DFT results

La5Ga2 in C2/c, cadmium replacing gallium (CdGa), 1 out of 8; DFT (PBEsol); density of states within about 0.4 eV of the Fermi energy 1.182 states/eV per atom
Cu3SbS4 in Pmn2_1, phosphorus replacing sulfur (PS) (site 2 of 3), 1 out of 16; HSE06 hybrid DFT; density of states within about 0.4 eV of the Fermi energy 0.178 states/eV per atom
Sc4CdZnO8 in F-43m, neutral Cd-on-Sc antisite, 28-atom cell, from the pure elements; r2SCAN meta-GGA; ΔE_f 8.4 eV
ReGa3 in P4_2/mnm, (100) slab, 16.2-Å-thick slab; BEEF-vdW (remark: doubtful: it includes the strain energy of another functional's geometry); surface energy 1.5 J/m2
Sr2Pd3AuGa4 in P-4m2, neutral gallium vacancy (VGa) (site 3 of 3), 30-atom host supercell; DFT (PBEsol); density of states within about 0.4 eV of the Fermi energy 0.463 states/eV per atom
TlTaF6 in R-3, neutral H interstitial, 32-atom cell, from the pure elements; DFT (PBEsol); ΔE_f 2.2 eV
Hf2Fe2Cu in C2/c; OFR2; density of states within about 0.4 eV of the Fermi energy 1.019 states/eV per atom
YZr3Al8 in P3m1, titanium replacing zirconium (TiZr) (next to 12 Al, 3 Y and 1 Zr), 11.1% Ti doping; HSE06 hybrid DFT; density of states within about 0.4 eV of the Fermi energy 0.322 states/eV per atom
GeSi5 in P-6m2; HSE06 hybrid DFT; computed widest DOS gap near the Fermi level E_F 0.959 eV; computed occupied-unoccupied gap 0.959 eV
MgIrP in Pnma, (100) slab, 12.7-Å-thick slab; r2SCAN meta-GGA; surface energy 1.3 J/m2
VPd14Ga in P4/mmm, neutral Ga-on-Pd antisite (site 5 of 5), 32-atom cell, from the pure elements; r2SCAN meta-GGA; ΔE_f -1.7 eV
Sn2Si5Ge7 in P1, neutral Ge-on-Si antisite (site 1 of 5), 28-atom cell; r2SCAN+rVV10; computed widest DOS gap near the Fermi level E_F 0.497 eV; computed occupied-unoccupied gap 0.497 eV
layered perovskite Sr2RuO4 in I4/mmm, chlorine replacing oxygen (ClO) (next to 1 Ru), 1 out of 20; DFT-LDA (remark: doubtful: it includes the strain energy of another functional's geometry); substitution energy 1.8 eV
Rb2TlBr3 in Immm, (001) slab, 14.3-Å-thick slab; DFT (PBEsol); E_vac − E_VBM 4.8 eV
CdAl4Sb4S in R3m; SevenNet-0 (machine-learned potential) (remark: without LO-TO splitting); highest-frequency Γ mode without LO–TO splitting 404 1/cm
ordered Na0.5Li1.5MnBr2Cl2 in Pm; r2SCAN meta-GGA; theoretical density 3.189 g/cm^3; average nearest-neighbor distance ⟨d_NN⟩ 2.609 Å; cell length a 7.730 Å; cell length b 3.810 Å; c 10.88 Å; angle between the a and c axes of the conventional cell 92.39 degrees
Sr2AuCu3Sn4 in C222; r2SCAN meta-GGA; cell length a 6.470 Å; cell length b 6.472 Å; c 10.89 Å
Sr3SeTe2 in C2/m, sulfur replacing selenium (SSe), 1 out of 5; DD-PBE0; computed widest DOS gap near the Fermi level E_F 2.740 eV; computed occupied-unoccupied gap 2.740 eV
ordered Cs0.5Rb0.5SbS2 in C2, (100) slab, 19.7-Å-thick slab; HSEsol; computed band-gap energy 2.5 eV
Ba3FeN3 in P6_3/m, chlorine replacing nitrogen (ClN), 1 out of 12; DFT (PBEsol); density of states within about 0.4 eV of the Fermi energy 0.372 states/eV per atom; net spin magnetization integrated over the cell 0.062 μB; largest local magnetic moment (spin contribution) 1.925 μB
fcc Cu, substitutional tantalum dopant (TaCu), 1 out of 27; r2SCAN meta-GGA; cell length a 3.608 Å; mean dopant-site bond length (CN = 12) 2.586 Å; change in cell volume per atom 2.809 %
NiC4N2H8O4 in C2/m, two-dimensional (2D) nanosheet, 1L nanosheet; HSEsol; conduction band minimum below the vacuum level 2.4 eV
MgVO3 in Cmcm; PET-OMat-S+D3(BJ) (machine-learned potential); bulk modulus B 113 GPa
InBi in Pmmn, (010) slab, 16.9-Å-thick slab; HSE06 hybrid DFT; computed band-gap energy 0.0 eV